Calculated properties

| compound | case | method | remark | result |
|---|---|---|---|---|
| MoO2Br2→SiH4→H2 thermal ALD of MoSi2 on Mo/Si-terminated tetragonal MoSi2 (110) | doses: 10 Pa for 2 s then 100 Pa for 10 s then 100 Pa for 10 s, with 5 s purges | a mean-field microkinetic model on optB88-vdW//rev-vdW-DF2 (worse than guessing on published processes) | this model missed its lab check; some by-products' volatility is assumed; no growth of MoSi2, with solid SiO2 favoured; that may be false, as this functional puts deposition too far uphill | net growth per cycle (GPC) of Mo at 100 °C 0.00 atoms/nm²; net growth per cycle (GPC) of Si at 100 °C 0.00 atoms/nm²; net growth per cycle (GPC) of Mo at 300 °C 0.10 atoms/nm²; net growth per cycle (GPC) of Si at 300 °C 0.21 atoms/nm² |
| thermal ALD of Mo2N on Mo/N-terminated β-Mo2N(001) from Mo(C6H6)2, then (CH3)2NNH2 | doses: 10 Pa for 2 s then 100 Pa for 10 s, with 5 s purges | a mean-field microkinetic model on rev-vdW-DF2 (worse than guessing on published processes) | this model missed its lab check; the model lacks some of a nitride's states, so a lack of growth may be false; the model has no sink for the precursor's carbon, so any that stays limits growth; saturation is unsure, as dense layers rebuild the surface; no growth of Mo2N, with solid C favoured; that may be false, as this functional puts deposition too far uphill | net growth per cycle (GPC) of Mo at 400 °C 0.00 atoms/nm²; net growth per cycle (GPC) of N at 400 °C 0.00 atoms/nm² |
| Mo growth on Mo(111) by thermal ALD with alternating Mo(N(CH3)2)4 and O3 pulses | doses: 10 Pa for 2 s then 100 Pa for 10 s, with 5 s purges | a mean-field microkinetic model on RPBE//rev-vdW-DF2 (worse than guessing on published processes) | this model missed its lab check; the growth of metal is probably false, as such processes give oxides; the model has no sink for the precursor's carbon, so any that stays limits growth; saturation is unsure, as dense layers rebuild the surface; etching, with solid Mo4O11 favoured; that may be false, as this functional puts deposition too far uphill; etching may be this functional's error | net growth per cycle (GPC) of Mo at 400 °C -7.5 atoms/nm² |
| Mo(N(CH3)2)4/purge/SiH2I2/purge thermal ALD process for Mo5Si3 on Mo5Si3(110) (Si termination) | doses: 10 Pa for 2 s then 100 Pa for 10 s, with 5 s purges | a mean-field microkinetic model on r²SCAN+rVV10//rev-vdW-DF2 (worse than guessing on published processes) | this model missed its lab check; growth from the precursor alone may be false; the model has no sink for the precursor's carbon, so any that stays limits growth; some by-products' volatility is assumed; no growth of Mo5Si3, with solid Si3N4 favoured; that may be false, as this functional puts deposition too far uphill | net growth per cycle (GPC) of Mo at 200 °C 0.081 atoms/nm²; net growth per cycle (GPC) of Si at 200 °C 0.16 atoms/nm² |